Calculated properties

Crystal	Space group	Case	Theory	Remark	Result
monoclinic HfO₂	P2₁/c	point defect Mo(Hf), charge -3, spin 1/2, about C1 symmetry, nucleus: O with 2 Hf at 1.95 to 1.99 Å and 1 Mo at 2.04 Å, 2.04 Å from the atom with the most spin	r²SCAN on HSE06 geometries	this charge is never the stable one	¹⁷O quadrupole coupling constant -2.41 MHz; spin-up minus spin-down electron count in the atom's Voronoi cell 0.053 electrons
low quartz (SiO₂)	-	Hᵢ-Ga(Si) complex, charge -1, spin 1/2, about C1 symmetry, nucleus: O with 1 Si at 1.59 Å, 1 H at 1.66 Å and 1 Ga at 1.93 Å, 1.93 Å from the atom with the most spin	hybrid DFT (HSE06)	this charge is never the stable one; the sign means little, as η is near 1	¹⁷O quadrupole coupling constant 3.49 MHz; ηQ 0.96
theta-Al₂O₃	C2/m	v(O)-v(Al) complex, charge +1, spin 1, on the Al site with 4 O at a mean 1.77 Å and the O site with 3 Al at a mean 1.83 Å, about C1 symmetry, nucleus: O with 2 Al at 1.89 to 1.90 Å, with the most spin	r²SCAN on HSE06 geometries	-	¹⁷O quadrupole coupling constant -14.9 MHz; spin-up minus spin-down electron count in the atom's Voronoi cell 0.870 electrons
InGaZnO₄	P2/m	Si(Ga)-N(O) complex, Ga and Zn ordered in rows, charge +1, spin 1/2, on the O site with 2 Ga and 2 Zn at a mean 2.03 Å, about C1 symmetry, nucleus: O with 1 Ga at 1.85 Å and 2 Zn at 1.95 to 1.96 Å, 2.67 Å from the atom with the most spin	r²SCAN on HSE06 geometries	-	¹⁷O quadrupole coupling constant 3.40 MHz; spin-up minus spin-down electron count in the atom's Voronoi cell 0.068 electrons
monoclinic ZrO₂	P2₁/c	point defect C(O), charge +1, spin 1/2, on the O site with 3 Zr at a mean 2.09 Å, about C1 symmetry, nucleus: O with 1 C at 1.38 Å and 3 Zr at 2.13 to 2.80 Å, 1.38 Å from the atom with the most spin	r²SCAN on HSE06 geometries	this charge is never the stable one	¹⁷O quadrupole coupling constant -7.43 MHz; spin-up minus spin-down electron count in the atom's Voronoi cell 0.116 electrons
bixbyite Y₂O₃	-	v(O)-v(O) complex, charge -1, spin 1/2, about C2 symmetry, nucleus: O with 4 Y at 2.22 to 2.32 Å, 4.58 Å from the atom with the most spin, mean of 2 alike	r²SCAN on HSE06 geometries	-	¹⁷O quadrupole coupling constant -0.72 MHz; spin-up minus spin-down electron count in the atom's Voronoi cell 0.018 electrons
ordered Hf₀.₅Zr₀.₅O₂	Pc	v(Zr)-v(O) complex, polar orthorhombic phase, Hf and Zr in alternate (001) planes, charge -3, spin 1/2, on the O site with 1 Hf and 2 Zr at a mean 2.11 Å, about C1 symmetry, nucleus: O with 2 Hf at 2.13 to 2.22 Å and 2 Zr at 2.13 to 2.26 Å, 5.59 Å from the atom with the most spin	r²SCAN on HSE06 geometries	-	¹⁷O quadrupole coupling constant -1.44 MHz; spin-up minus spin-down electron count in the atom's Voronoi cell 0.011 electrons
rutile (TiO₂)	-	point defect v(Ti), charge -1, spin 1/2, about C1 symmetry, nucleus: O with 3 Ti at 1.89 to 2.03 Å, 2.46 Å from the atom with the most spin	PBEsol on HSE06 geometries	this charge is never the stable one; the state is in doubt; the sign means little, as η is near 1	¹⁷O quadrupole coupling constant -1.31 MHz
zincite (ZnO)	-	point defect Pt(Zn), charge +2, spin 1, about C3v symmetry, nucleus: O with 4 Zn at 1.94 to 1.98 Å, 4.97 Å from the atom with the most spin, mean of 6 alike	r²SCAN on HSE06 geometries	the ground state is unsure	¹⁷O quadrupole coupling constant -0.39 MHz; spin-up minus spin-down electron count in the atom's Voronoi cell 0.012 electrons
sinoite (Si₂N₂O)	-	Hᵢ-Hᵢ complex, charge +1, spin 1/2, about C1 symmetry, nucleus: O with 2 Si at 1.62 to 1.63 Å, 2.42 Å from the atom with the most spin	r²SCAN on HSE06 geometries	this charge is never the stable one	¹⁷O quadrupole coupling constant -5.06 MHz; spin-up minus spin-down electron count in the atom's Voronoi cell 0.024 electrons
bixbyite In₂O₃	Ia3̄	Oᵢ-Si(In) complex, charge 0, spin 1/2, on the In site with 6 O at a mean 2.19 Å, about C1 symmetry, nucleus: O with 1 Si at 1.62 Å and 1 In at 2.47 Å, part of the defect, 2.09 Å from the atom with the most spin	r²SCAN on HSE06 geometries	this charge is never the stable one; the sign means little, as η is near 1	¹⁷O quadrupole coupling constant 4.48 MHz
β-Ga₂O₃	-	point defect Cu(Ga), charge -1, spin 1/2, on the Ga site with 6 O at a mean 2.00 Å, about C1 symmetry, nucleus: O with 3 Ga at 1.84 to 2.02 Å and 1 Cu at 2.21 Å, 2.21 Å from the atom with the most spin	DD-PBE0 on HSE06 geometries	the sign means little, as η is near 1	¹⁷O quadrupole coupling constant 3.32 MHz
β-Si₃N₄	-	point defect Oᵢ, charge +1, spin 1/2, about C1 symmetry, nucleus: O with 1 N at 1.30 Å and 1 Si at 1.66 Å, part of the defect, 1.3 Å from the atom with the most spin	r²SCAN on HSE06 geometries	-	¹⁷O quadrupole coupling constant -11.7 MHz; spin-up minus spin-down electron count in the atom's Voronoi cell 0.210 electrons
tetragonal SrTiO3	I4/mcm	Cu on Ti's site, charge -1, spin 1, about C1 symmetry, nucleus: O with 1 Ti at 1.88 Å, 1 Cu at 1.99 Å and 3 Sr at 2.65 to 2.73 Å, 1.99 Å from the atom with the most spin, mean of 3 alike	r²SCAN on HSE06 geometries	some of the distortion may be the host's own	¹⁷O quadrupole coupling constant -3.46 MHz; spin-up minus spin-down electron count in the atom's Voronoi cell 0.121 electrons